Calculations on a nearest-neighbor Ta(Hf)–Y(Hf) pair in ferroelectric orthorhombic hafnia with PBE0 (remark: some electrons of Ta_Hf–Y_Hf(-4) may be the host's own; some electrons of Ta_Hf(-3) may be the host's own) yield an E_bind (energy released on pairing) for (Ta(Hf)–Y(Hf))^4- formed from Ta(Hf)^3- + Y(Hf)^- of -0.25 eV.